Computed values

Q: What does PET-MAD-S 1.6 (machine-learned potential) give for Na2AcYS4 (space group P2/m) (at 4.5 GPa)?
A: The volume per atom is 22.7 Å³ per atom.